Calculated properties

aqueous cleavage of the B-N bond of B(OH)2-NHB(NH2)2 (a cluster model of boron nitride) by acid hydrolysis with H3O⁺, extra explicit waters: 3, etchant: 1 M, mechanism: associative by PBE0-D3(BJ)/SMD//B3LYP-D4 (remark: this method missed its lab check; the change with temperature is unreliable) => log10 of the Eyring rate per bond in s⁻¹ (80 °C, 1 mol/L of etchant) 5.3, log10 of the Eyring rate per bond in s⁻¹ (160 °C, 1 mol/L of etchant) 5.2